Computed values

compound; space group; system; functional; result
tetragonal AuCu2Y3; P4/mmm; -; r²SCAN; "Y 4d contribution to N(E_F) in states per eV per Y atom 0.69; Cu 3d contribution to N(E_F) in states per eV per Cu atom 0.096; Au 5d contribution to N(E_F) in states per eV per Au atom 0.071"
tetragonal Pd3IrLa2Si4; P-4m2; -; r²SCAN; "shear modulus G 50.3 GPa; modulus of elasticity in tension 134 GPa; lateral contraction ratio ν 0.33; theoretical density 8.26 g/cm3; bulk modulus of elasticity 133 GPa; universal elastic anisotropy (A_U) 1.6"
C3H9NOSi; P21/c; -; r2SCAN+rVV10; CBM effective mass 2.70 m₀
monoclinic La6TeSe3S2; C2/m; -; r2SCAN+rVV10; "400–700 nm absorption cross section per volume of a sphere in water in the small-particle limit 33 μm²/μm³; 700–1350 nm absorption cross section per volume of a sphere in water in the small-particle limit 17 μm²/μm³"
triclinic C8H12Cl4FeN6; P-1; -; r2SCAN+rVV10; "number of 1s electrons per hydrogen atom in filled states 0.5; band center ε_1s − E_VBM of occupied H states -8.33 eV; number of 3p electrons per chlorine atom in filled states 5.7; band center ε_3p − E_VBM of occupied Cl states -2.91 eV"
rhombohedral GaYK2Cl6; R3; -; r2SCAN+rVV10 shifted to the HSE06 gap; "static index of refraction (electronic only) 1.74; optical dielectric constant 3.01; real part of the complex refractive index at 589 nm 1.78; optical anisotropy Δn in the long-wavelength limit 0.017; birefringence (λ = 589 nm) 0.018; Abbe value 26"
triclinic C19H11NO2RuS; P-1; -; r2SCAN+rVV10; "number of 2p electrons per nitrogen atom in filled states 3.5; band center ε_2p − E_VBM of occupied N states -5.51 eV; number of 1s electrons per hydrogen atom in filled states 0.7; band center ε_1s − E_VBM of occupied H states -6.30 eV; number of 4d electrons per ruthenium atom in filled states 6.9; band center ε_4d − E_VBM of occupied Ru states -2.58 eV"
monoclinic Al9Ni3Zr2; C2/c; -; r²SCAN; "average Bader volume per Zr atom 16.2 Å^3; average Bader volume per Ni atom 24.9 Å^3; average Bader volume per Al atom 11.2 Å^3"
tetragonal Zn6AgMn; P4/mmm; -; r²SCAN; density of states at the Fermi level 0.28 per eV per atom
Cs2KGdBr6; Fm-3m; 155Gd Mössbauer spectrum; r2SCAN+rVV10; "isomer shift δ at the Gd site referred to a source embedded in SmPd3 0.50 mm/s; Mössbauer quadrupole coupling of gadolinium 0.00 mm/s"
trigonal ZrInKCl6; P-31c; -; r2SCAN+rVV10; enthalpy of formation -1.95 eV atom⁻¹
monoclinic IrNi3Hf4; Pm; -; r²SCAN; "optical reflectivity R at 450 nm 49 %; optical reflectivity R at 550 nm 54 %; optical reflectivity R at 633 nm 54 %; optical reflectivity R at 650 nm 54 %"
Ag6Au2Se3S; C2; -; r²SCAN; "number of 4d electrons per silver atom in filled states 9.9; band center ε_4d − E_VBM of occupied Ag states -3.83 eV; number of 5d electrons per gold atom in filled states 9.6; band center ε_5d − E_VBM of occupied Au states -3.98 eV; number of 4p electrons per selenium atom in filled states 4.8; band center ε_4p − E_VBM of occupied Se states -3.19 eV"
ZrRhPdGa; F-43m; -; r²SCAN; enthalpy of formation -0.79 eV atom⁻¹
tetragonal Al4Au3Y2Ge; P-4m2; -; r²SCAN; cell volume per atom 19.4 Å^3/atom
BaMnV2O8; P-3; -; r2SCAN+U; "principal EFG component V_zz at the Ba site -6.56 ×10²¹ V/m²; Ba quadrupolar asymmetry parameter η_Q 0.00; absolute value of the nuclear quadrupole coupling constant of barium 37.4 MHz; highest pure quadrupole resonance frequency of barium 18.7 MHz; principal EFG component V_zz at the Mn site -0.83 ×10²¹ V/m²; Mn quadrupolar asymmetry parameter η_Q 0.00"